rev-vdW-DF2 gives the reaction H2* + F* → HF* + H* on Rh(111) precovered with 11.9 F per nm² (1.01 nm² cell) (remark: this method missed its lab check on clean surfaces' barriers) an activation energy relative to the separately adsorbed reactants of 0.24 eV.

PBEsol on HSE06 geometries predicts that interstitial H (charge -1; 0.5 Å into the amorphous SiO2 from the interface; nearest its centre are H at 0.0 Å, Si at 1.5 Å and Hf at 2.1 Å) in a stack of monoclinic HfO2(001) slab supported on non-crystalline SiO2 (remark: atoms' shifts narrowly missed their lab check; one small model of the interface) has an initial-state O 1s core-electron binding energy shift (ΔCEBE) induced by the defect on one atom lying 2.6 Å from its centre, the higher in value of 2 classes at that radius of -0.22 eV, a defect-induced initial-state Si 2p core-level shift for one atom 2.7 Å from the defect center of -0.71 eV, a defect-induced initial-state O 1s core-level shift for one atom 2.7 Å from the defect center of -0.24 eV, a defect-induced initial-state O 1s core-level shift for one atom 2.8 Å from the defect center of -0.38 eV, a defect-induced initial-state Si 2p core-level shift for one atom 2.9 Å from the defect center of -0.27 eV and a defect-induced initial-state O 1s core-level shift for one atom 2.9 Å from the defect center of -0.71 eV.

hybrid DFT (HSE06) predicts that germanium substituting for phosphorus (Ge_{P}) in ordered In0.5Al0.5P (P-4m2, tetragonal) (remark: not checked against measurements) has a FWHM at 300 K of the luminescence from electron capture by a centre of charge 0 of 0.31 eV.

DFT (r2SCAN) predicts that Pd impurity in the (111) Σ7 twist grain boundary of FCC Cu (solute coverage of one atom per 1.16 nm²) (remark: not checked against measurements) has a solute segregation energy at the fracture surface, lowest-energy site of both surfaces, relative to a substitutional site in bulk Cu (negative means attraction to the surface) of -0.20 eV.